{"formula": "TiPd2In (110)", "sg": "Fm-3m, no. 225", "case": "4.5 Å film", "xc": "HSE06", "calculated band gap Eg [eV]": 0.00}
{"formula": "MgHfNi", "sg": "P-62m", "xc": "PBEsol", "mean density of states in a window of roughly ±0.4 eV centred on EF [states/eV per atom]": 0.805}